Computed values

GaInSc4N6 in #25, neutral nitrogen vacancy defect (site 5 of 6), relative to the pure elements, supercell of 24 atoms | PET-OMat-S (machine-learned potential) | defect formation energy: 2.82 eV
InAu2Sb in Pm, neutral Sb vacancy, 32-atom cell, from the pure elements | DFT-PBEsol | defect formation energy: 1.13 eV
Al2GaP2As in #8, neutral arsenic vacancy defect, relative to the pure elements, supercell of 36 atoms | vdW-DF3-opt2 (remark: doubtful: it includes the strain energy of another functional's geometry) | defect formation energy: 3.58 eV
RhLa4O7 in #12, neutral hydrogen at an interstitial site, relative to the pure elements, supercell of 36 atoms | r2SCAN+D3(BJ)-ATM (remark: doubtful: it includes the strain energy of another functional's geometry) | defect formation energy: -0.68 eV
NbZrSb in #62, neutral zirconium vacancy defect, relative to the pure elements, supercell of 24 atoms | SevenNet-0 (machine-learned potential) | defect formation energy: 1.72 eV
Ga2RuSc4Mg in #166, neutral gallium-on-ruthenium antisite defect, relative to the pure elements, supercell of 32 atoms | MACE-MPA-0 (machine-learned potential) | defect formation energy: -0.17 eV
Ru3IrCu2Al6 in P4/mmm, neutral Al vacancy (next to 6 Al and 8 Ru), 48-atom cell, from the pure elements | SG4 (remark: doubtful: it includes the strain energy of another functional's geometry) | defect formation energy: 4.86 eV
Al2S2Se in #109, neutral selenium vacancy defect, relative to the pure elements, supercell of 40 atoms | DFT-HSE06 | defect formation energy: 3.21 eV
TiPd2Zn3 in P4mm, neutral Pd vacancy (next to 4 Pd, 1 Ti and 9 Zn), 24-atom cell, from the pure elements | DFT-PBEsol | defect formation energy: 1.77 eV
PuSi2 (plutonium disilicide) in #191, neutral silicon vacancy defect, in the plutonium-rich limit, using a cell of 36 atoms | DFT-PBEsol (remark: not the ground state) | defect formation energy: -0.01 eV
ZnPd4Ti4 in #139, neutral zinc-on-titanium antisite defect, relative to the pure elements, supercell of 27 atoms | vdW-DF2 (remark: doubtful: it includes the strain energy of another functional's geometry) | defect formation energy: -0.03 eV
CsMnO6At in P312, neutral Li interstitial, 27-atom cell, from the pure elements | SOGGA | defect formation energy: -1.71 eV
CoCr4InSe8 in #216, neutral cobalt-on-selenium antisite defect (next to 1 Co and 3 Cr), relative to the pure elements, supercell of 28 atoms | DFT-r2SCAN (remark: doubtful: it includes the strain energy of another functional's geometry) | defect formation energy: 4.84 eV
Ga5In2As2Sb5 in #44, neutral arsenic-on-antimony antisite defect (next to 4 Ga), relative to the pure elements, supercell of 28 atoms | DFT-r2SCAN | defect formation energy: -0.21 eV
ZrCoC in P-62m, neutral C interstitial, 27-atom cell, from the pure elements | DFT-HSE06 (remark: doubtful: it includes the strain energy of another functional's geometry) | defect formation energy: 1.42 eV
SnGe7Se7Te in #6, neutral copper at an interstitial site, relative to the pure elements, supercell of 32 atoms | rVV10 | defect formation energy: 0.99 eV
Ti2HfCr3N6 in #156, neutral nitrogen vacancy defect (site 2 of 6), relative to the pure elements, supercell of 48 atoms | DFT-PBEsol | defect formation energy: 2.34 eV
Zn2MgSe2Te in #156, neutral tellurium-on-selenium antisite defect (site 3 of 4), relative to the pure elements, supercell of 48 atoms | DFT-r2SCAN | defect formation energy: 1.02 eV
WMoRh2 in I4/mmm, neutral Rh vacancy, 32-atom cell, from the pure elements | DFT-PBEsol | defect formation energy: 3.72 eV
Sc3In5 in Cmmm, neutral In vacancy (site 2 of 3), 32-atom cell, In-rich | DFT-r2SCAN | defect formation energy: 1.61 eV
InHf3N in #63, neutral hafnium vacancy defect (14-fold site), relative to the pure elements, supercell of 30 atoms | DFT-r2SCAN | defect formation energy: 2.52 eV
In3Au4Sb3 in #156, neutral gold vacancy defect (site 1 of 4), relative to the pure elements, supercell of 30 atoms | r2SCAN+SOC (remark: doubtful: it includes the strain energy of another functional's geometry) | defect formation energy: 0.53 eV
Pt2Ru3 in #139, neutral ruthenium-on-platinum antisite defect, in the platinum-rich limit, using a cell of 25 atoms | DFT-PBEsol | defect formation energy: -0.05 eV
Pd6S in #163, neutral palladium self-interstitial, in the palladium-rich limit, using a cell of 42 atoms | r2SCAN-L (remark: doubtful: it includes the strain energy of another functional's geometry) | defect formation energy: 3.17 eV
Cu2Mg2Ca3P4 in #164, neutral copper-on-phosphorus antisite defect (7-fold site), relative to the pure elements, supercell of 33 atoms | DFT-HSE06 (remark: doubtful: it includes the strain energy of another functional's geometry) | defect formation energy: 4.43 eV
Ga4SrBaO8 in #162, neutral barium self-interstitial, relative to the pure elements, supercell of 42 atoms | r2SCAN+SOC (remark: doubtful: it includes the strain energy of another functional's geometry) | defect formation energy: 3.26 eV
CaRh2O6 in P-31m, neutral Rh interstitial, 27-atom cell, from the pure elements | OFR2 (remark: doubtful: it includes the strain energy of another functional's geometry) | defect formation energy: -1.69 eV
Zn8ScMg3 in #156, neutral magnesium vacancy defect (next to 4 Mg and 12 Zn), relative to the pure elements, supercell of 36 atoms | PET-OMat-S (machine-learned potential) | defect formation energy: 0.95 eV
Ni3CoGe4 in #6, neutral nickel vacancy defect (site 1 of 3), relative to the pure elements, supercell of 32 atoms | DFT-r2SCAN | defect formation energy: 1.27 eV
InCu10La in #47, neutral copper vacancy defect (site 4 of 5), relative to the pure elements, supercell of 24 atoms | DFT-PBEsol | defect formation energy: 0.66 eV
KAuI4 (potassium tetraiodoaurate) in #14, neutral hydrogen at an interstitial site, relative to the pure elements, supercell of 24 atoms | DFT-r2SCAN | defect formation energy: 0.74 eV
MoFeNi14 in P4/mmm, neutral Ni vacancy (site 5 of 5), 32-atom cell, from the pure elements | MACE-MPA-0 (machine-learned potential) | defect formation energy: 1.69 eV